Relaxed structures from a DFT study of Ge on La's site next to interstitial O in La2O3 (P-3m1)

They can include metastable forms and reference structures, such as a clean host or a free molecule. Learned potentials proposed many of the starting structures, and made any amorphous part.

A periodic cell (GeLa47O73, charge +1), relaxed in r2SCAN:
121
Lattice="0 13.632 0 11.8057 -6.816 0 0 -6.816 -12.2535" pbc="T T T"
O 0.1 -4.593 -11.462
O 9.829 -7.956 -11.37
O 5.903 -7.903 -11.369
O 7.851 -4.596 -11.381
O 2.026 -1.164 -11.379
O 9.832 -1.14 -11.395
O 0.01 2.29 -11.375
O 7.888 2.261 -11.367
O 1.975 5.803 -11.431
O 3.949 -4.544 -11.292
O 5.868 -1.148 -11.346
O 3.941 2.269 -11.321
La 7.864 -9.086 -10.711
La 9.855 -5.688 -10.7
La 0.004 -2.286 -10.705
La 7.883 -2.297 -10.698
La 1.967 1.118 -10.719
La 5.919 1.136 -10.685
La 9.886 1.147 -10.745
La 0.03 4.573 -10.744
La 3.919 4.564 -10.692
La 1.976 -5.65 -10.588
La 5.925 -5.697 -10.566
La 3.932 -2.261 -10.556
O 1.941 3.491 -9.252
O 9.91 -10.244 -9.237
O 3.928 -6.787 -9.172
O 7.88 -6.825 -9.187
O 11.786 -6.848 -9.233
O 5.93 -3.458 -9.183
O 1.947 -3.434 -9.218
O 9.79 -3.415 -9.228
O 3.922 -0.035 -9.202
O 7.886 -0.036 -9.183
O 11.801 0.058 -9.23
O 5.944 3.435 -9.189
La 9.856 -7.941 -7.682
La 7.876 -4.562 -7.654
La 11.792 -4.52 -7.701
La 1.956 -1.125 -7.667
La 5.916 -1.149 -7.671
La 9.794 -1.113 -7.676
La 3.921 2.259 -7.727
La 7.841 2.26 -7.657
La 11.773 2.283 -7.656
La 1.956 5.677 -7.673
La 3.942 -4.597 -7.606
La 5.899 5.621 -7.63
O 3.927 -2.313 -7.065
O 11.761 -2.248 -7.058
O 1.93 1.143 -7.088
O 5.893 1.119 -7.058
O 11.799 -9.087 -6.996
O 5.923 -5.733 -6.989
O 9.844 -5.684 -7.015
O 7.876 -2.307 -7.005
O 9.81 1.159 -6.987
O 3.913 4.534 -7.045
O 7.917 4.539 -6.992
O 1.935 7.968 -7.017
O 3.884 2.233 -5.384
O 5.925 -1.153 -5.278
O 1.953 -1.105 -5.26
O 0.003 2.258 -5.274
O 1.97 5.705 -5.277
O 9.867 -7.931 -5.176
O 3.94 -4.657 -5.184
O 7.87 -4.571 -5.185
O 9.743 -1.083 -5.194
O 7.795 2.273 -5.186
O 11.783 2.283 -5.185
O 5.885 5.595 -5.186
La 9.869 -5.645 -4.562
La 0.041 -2.264 -4.555
La 3.937 -2.311 -4.582
La 7.838 -2.293 -4.558
La 11.771 -2.244 -4.59
La 1.973 1.16 -4.568
La 7.927 4.558 -4.574
La 1.924 7.926 -4.557
La 5.92 -5.757 -4.539
La 5.798 1.084 -4.539
La 9.79 1.17 -4.548
La 3.842 4.472 -4.538
O 3.997 -0.399 -3.158
O 1.665 3.641 -3.183
O 9.878 -3.411 -3.056
O 0.021 6.805 -3.051
O 1.99 10.262 -3.056
O 5.884 -3.404 -3.028
O 0.153 0.094 -3.009
O 5.848 3.37 -2.972
O 9.779 3.402 -3.045
O 7.818 6.763 -3.033
O 7.72 0.07 -2.941
O 4.565 2.631 -2.852
O 3.941 6.639 -2.939
La 2.063 -1.072 -1.602
La 5.847 -1.111 -1.556
La 0.092 2.324 -1.614
La 1.975 5.612 -1.562
La 9.839 5.68 -1.556
La 0.019 9.096 -1.555
La 7.88 -4.541 -1.55
La 9.836 -1.147 -1.546
La 7.866 2.231 -1.51
La 5.875 5.683 -1.494
La 3.938 9.092 -1.534
O 2.515 1.452 -1.142
O 9.879 -5.666 -0.947
O 7.85 -2.271 -0.908
O 11.789 -2.26 -0.853
O 9.842 1.138 -0.903
Ge 4.064 2.34 -0.942
O 7.846 4.519 -0.91
O 1.974 7.93 -0.904
O 5.901 7.939 -0.872
O 0.041 11.391 -0.941
O 3.924 -2.3 -0.827
O 5.594 1.354 -0.83
O 3.979 4.159 -0.824

A periodic cell (GeLa47O73, charge -1), relaxed in r2SCAN:
121
Lattice="0 13.632 0 11.8057 -6.816 0 0 -6.816 -12.2535" pbc="T T T"
O 5.966 -7.925 -11.382
O 9.843 -7.879 -11.391
O 3.938 -4.553 -11.368
O 7.939 -4.584 -11.431
O 9.892 -1.189 -11.395
O 1.962 -1.063 -11.391
O 5.84 -1.109 -11.382
O 3.866 2.232 -11.431
O 7.868 2.263 -11.368
O 1.913 5.627 -11.395
O 0 -4.619 -11.289
La 7.899 -9.083 -10.717
La 1.991 -5.733 -10.716
La 5.94 -5.669 -10.728
La 0 -2.289 -10.666
La 3.906 -2.267 -10.717
La 7.835 -2.274 -10.68
La 5.866 1.147 -10.728
La 9.814 1.083 -10.716
La 3.97 4.542 -10.68
La 9.815 -5.681 -10.585
La 1.99 1.135 -10.585
La 0 4.547 -10.584
O 0 2.265 -10.382
O 9.803 -10.176 -9.232
O 3.982 -6.864 -9.229
O 7.856 -6.767 -9.22
O 2.002 -3.36 -9.232
O 5.95 -3.407 -9.241
O 3.949 0.049 -9.22
O 7.824 -0.048 -9.229
O 5.856 3.409 -9.241
O 0 6.711 -9.208
O 9.556 -3.308 -9.109
O 0 -0.259 -9.069
O 2.249 3.508 -9.109
La 0 9.032 -7.793
La 9.883 -8.006 -7.652
La 3.923 -4.538 -7.685
La 7.863 -4.505 -7.661
La 1.922 -1.19 -7.652
La 9.81 -1.168 -7.664
La 5.913 -1.093 -7.659
La 0 2.199 -7.715
La 3.942 2.311 -7.661
La 7.882 2.279 -7.685
La 1.995 5.648 -7.664
La 5.893 5.723 -7.659
O 9.831 -5.691 -7.05
O 1.974 1.125 -7.05
O 9.803 1.115 -7.124
O 0 4.45 -7.1
O 2.003 7.931 -7.124
O 5.89 -5.651 -6.998
O 0 -2.352 -6.997
O 3.98 -2.26 -7.044
O 5.916 1.165 -6.998
O 7.825 4.556 -7.044
O 7.819 -2.254 -6.931
O 3.987 4.562 -6.931
O 0 9 -5.536
O 3.884 -4.566 -5.252
O 7.921 2.25 -5.252
O 9.889 -7.983 -5.238
O 7.88 -4.542 -5.183
O 1.916 -1.167 -5.239
O 9.846 -1.118 -5.249
O 0 2.134 -5.19
O 3.925 2.274 -5.183
O 1.959 5.698 -5.249
O 5.976 -1.052 -5.149
O 5.83 5.764 -5.149
La 9.82 -5.742 -4.571
La 5.865 -5.612 -4.558
La 3.967 -2.249 -4.575
La 1.985 1.074 -4.571
La 5.94 1.204 -4.558
La 0 4.464 -4.588
La 7.838 4.567 -4.575
La 0 -2.428 -4.512
La 7.908 -2.256 -4.538
La 9.925 1.16 -4.534
La 3.898 4.56 -4.538
La 1.88 7.976 -4.534
O 5.88 -3.404 -3.073
O 5.926 3.412 -3.073
O 9.407 3.665 -3.051
O 0 9.054 -3.111
O 2.398 10.481 -3.051
O 9.873 -3.417 -3.037
O 3.883 -0.015 -3.034
O 1.933 3.399 -3.037
O 0 6.255 -3.039
O 7.922 6.801 -3.034
O 0 -0.223 -2.913
O 8.085 0.101 -2.943
O 3.72 6.917 -2.943
La 7.882 -4.558 -1.559
La 1.992 -1.224 -1.569
La 9.932 -1.129 -1.561
La 3.924 2.258 -1.559
La 7.943 2.332 -1.576
La 9.813 5.592 -1.569
La 1.873 5.688 -1.561
La 3.863 9.148 -1.576
La 5.935 -1.123 -1.543
La 0 2.224 -1.52
La 5.87 5.693 -1.543
Ge 0 9.076 -1.381
O 9.832 -5.716 -0.882
O 7.908 -2.278 -0.925
O 1.974 1.1 -0.882
O 5.925 1.16 -0.941
O 3.897 4.538 -0.925
O 5.88 7.976 -0.941
O 4.011 -2.238 -0.821
O 10.327 1.407 -0.821
O 0 4.444 -0.777
O 7.794 4.578 -0.821
O 1.478 8.223 -0.821
O 0 10.785 -0.828
